First-principles data

* tetragonal Cu₈SnS₈ (copper tin sulfide) (P4̄m2, no. 115): DFT-r2SCAN resistivity times mean free path along worst axis 23.5 ×10⁻¹⁶ Ω m²
* monoclinic Hf₂Ti₃Ge₄ (hafnium titanium germanide) (P2₁/c, no. 14): DFT-r2SCAN resistivity times mean free path along worst axis 24.8 ×10⁻¹⁶ Ω m²